Simulation summary

With LDA, we obtain for orthorhombic Al<sub>4</sub>PSb<sub>3</sub> [Amm2, No. 38] an average volume per atom of 26.1 Å³ per atom.

In experiments on bulk Ga0.5In0.5P (alloy, F-43m), the band gap is 1.9 eV (298 K, direct, random alloy (disordered Ga/In)). Calculations on the (11-20) surface of InGaP2 [P3m1] (6.0 Å film) with HSE06@PBE yield a calculated E<sub>g</sub> of 1.73 eV.